Computed values

formula, symmetry, system, method, result, experimental value
LaNiInRuO6, P21/c, -, r2SCAN+U, density 6.84 g/cm³; energy above competing phases 86 meV/atom, -
Cr3O5, C2/c, -, r2SCAN+U, net moment 1.00 μB/atom, -
CaMg2Be6Al3N9, P63, -, r2SCAN, net moment 0.00 μB/atom, -
Y2Pt2Te5, C2/m, -, r2SCAN+rVV10, volume 29.5 Å³/atom, -
TiTa3C, P2/m, -, r2SCAN, energy of formation -0.35 eV/atom, -
HfInPo, P-3m1, -, r2SCAN+rVV10, volume 29.6 Å³/atom, -
Ni3GaAs3, P21/m, -, r2SCAN+rVV10, energy of formation -0.27 eV/atom, -
Ta6AlBi, F4132, (111) face, r2SCAN, work function 3.83 eV, -
MgZrN2, I41/amd, (001) face, r2SCAN, ionization energy 4.06 eV, -
MnCoGa, P-3m1, -, r2SCAN, volume 12.7 Å³/atom, -
germanium dioxide, I41/amd, -, r2SCAN, net moment 0.00 μB/atom, -
TiMn8Ir5, Cmmm, -, r2SCAN, bulk modulus 173 GPa, -
HgThTe2, Fm-3m, -, r2SCAN+rVV10, volume 28.8 Å³/atom, -
NiSc2O5, C2/m, -, r2SCAN+U, net moment 0.00 μB/atom, -
HfTi4As3, Pnma, -, r2SCAN, volume 16.5 Å³/atom, -
Cr6Ga3CN2, P63/mcm, -, r2SCAN, net moment 0.00 μB/atom, -
SiO, I4/mcm, -, r2SCAN, energy of formation -1.92 eV/atom, "SiO (amorphous): formation enthalpy = -445.6 kJ/mol (298 K, recalculated from heats of solution; sublimed and condensed at 900 C, HF solution calorimetry)"
PtVSbS6, P312, -, r2SCAN+rVV10, volume 20.8 Å³/atom, -
Rb2SCl4, I4/mmm, -, r2SCAN+rVV10, volume 31.3 Å³/atom, -
Mn2Ga6P, Pmm2, -, r2SCAN, theoretical band gap 0.00 eV, -
SrScZrN3, Pmmn, -, r2SCAN, energy of formation -1.73 eV/atom, -
Pt4Ge, Cmcm, -, r2SCAN, net moment 0.00 μB/atom, -
MgZr2SnO6, Pc, -, r2SCAN+rVV10, net moment 0.00 μB/atom, -
CaTiC, Cmme, -, r2SCAN, net moment 0.00 μB/atom, -
GeSbSe4, Cm, -, r2SCAN+rVV10, net moment 0.00 μB/atom, -
ZnIn2SnO6, R3, -, r2SCAN+rVV10, energy of formation -1.84 eV/atom, -
AgBr, F-43m, -, r2SCAN, shear modulus 2 GPa; Young's modulus 7 GPa, "AgBr (Fm-3m): shear modulus = 8.8 GPa, Young's modulus = 25.3 GPa"
Co3MoTeO8, P21212, -, r2SCAN+U+rVV10, shear modulus 35 GPa; Young's modulus 93 GPa, -
CaZnS2, P3m1, -, r2SCAN, net moment 0.00 μB/atom, -
YbHgO2, P2/c, -, HSEsol, theoretical band gap 0.73 eV, -
LaMg2MnGaP4, P21/c, -, r2SCAN+rVV10, theoretical band gap 0.80 eV, -
Ti3VMn2C, Fd-3m, -, r2SCAN, shear modulus 84 GPa; Young's modulus 207 GPa, -